1. Sb2Te3, recoiling Te atom, tetradymite structure, bonded to 3 Sb, 140-atom cell at 0 K, at r2SCAN+rVV10's lattice, kicked along [0.68 -1 0.32 0.05], 28° from pointing at a bonded neighbour, on a line that passes 1.2 Å from the Te atom 4.1 Å ahead: r²SCAN molecular dynamics (remark: not checked against measurements; from the kinematics of one head-on collision with a free atom) E$_{min}$ of Xe ions to transfer E$_{d}$ (any surviving defect) 18.0 eV, E$_{min}$ of electrons to transfer E$_{d}$ (any surviving defect) 643 keV
2. InGaAs2, recoiling As atom, CuAu-ordered zinc blende structure, bonded to 2 Ga and 2 In, 144-atom cell at 0 K, kicked about 3° off [-1-1-1], 2° from pointing at a bonded neighbour, on a line that passes 0.1 Å from the In atom 2.6 Å ahead: r²SCAN molecular dynamics (remark: not checked against measurements; from the kinematics of one head-on collision with a free atom) E$_{min}$ of Xe ions to transfer E$_{d}$ (any surviving defect) 12.3 eV, E$_{min}$ of electrons to transfer E$_{d}$ (any surviving defect) 301 keV
3. BN [F-43m], recoiling N atom, bonded to 4 B, 184-atom cell at 0 K, kicked about 3° off [100], 52° from pointing at a bonded neighbour, on a line that passes 0.2 Å from the N atom 3.6 Å ahead: r²SCAN molecular dynamics (remark: not checked against measurements; from the kinematics of one head-on collision with a free atom) E$_{min}$ of Xe ions to transfer E$_{d}$ (any surviving defect) 81.5 eV, E$_{min}$ of electrons to transfer E$_{d}$ (any surviving defect) 157 keV
4. indium gallium zinc oxide (InGaZnO$_{4}$), O knock-on, layered, Ga/Zn-ordered structure, axes b < a < c, bonded to 3 In and 1 Zn, 182-atom cell at 0 K, kicked along [0.54 -0.85 1], 38° from pointing at a bonded neighbour, on a line that passes 0.7 Å from the O atom 4.7 Å ahead: r²SCAN molecular dynamics (remark: this method missed its lab check in oxides; may be off, as a trajectory didn't conserve energy well; from the kinematics of one head-on collision with a free atom) E$_{min}$ of Xe ions to transfer E$_{d}$ (any surviving defect) 46.5 eV, E$_{min}$ of electrons to transfer E$_{d}$ (any surviving defect) 118 keV
5. AlF3, recoiling F atom, α-AlF3 structure, bonded to 2 Al, 176-atom cell at 0 K, kicked along [-0.58 -0.37 0.94 1], 82° from pointing at a bonded neighbour, on a line that passes 0.9 Å from the F atom 2.8 Å ahead: r²SCAN molecular dynamics (remark: not checked against measurements; from the kinematics of one head-on collision with a free atom) E$_{min}$ of Xe ions to transfer E$_{d}$ (any surviving defect) 40.7 eV, E$_{min}$ of electrons to transfer E$_{d}$ (any surviving defect) 137 keV
6. magnesium oxide (MgO) [Fm$\bar{3}$m], Mg knock-on, 184-atom simulation box at 0 K, 6 bonded O neighbours, impulse along [-1 -0.88 -0.23] at 42° to the direction towards one of them, Mg atom 2.9 Å forward along the recoil axis and 0.6 Å off it: r²SCAN molecular dynamics (remark: this method missed its lab check in oxides; may depend on the cell's size, as an interstitial ended nearer an image of its vacancy; from the kinematics of one head-on collision with a free atom) E$_{min}$ of Xe ions to transfer E$_{d}$ (any surviving defect) 134 eV, E$_{min}$ of electrons to transfer E$_{d}$ (any surviving defect) 520 keV
7. SiO$_{2}$, O knock-on, alpha-quartz phase, 2 bonds to silicon, simulation cell of 180 atoms at 0 K, initial velocity roughly 3° from [10$\bar{1}$0] and 28° from head-on to a bonded neighbour, Si atom 1.4 Å forward along that line and 0.8 Å off it: r²SCAN molecular dynamics (remark: this method missed its lab check in oxides; from the kinematics of one head-on collision with a free atom) E$_{min}$ of Xe ions to transfer E$_{d}$ (any surviving defect) 88.3 eV, E$_{min}$ of electrons to transfer E$_{d}$ (any surviving defect) 207 keV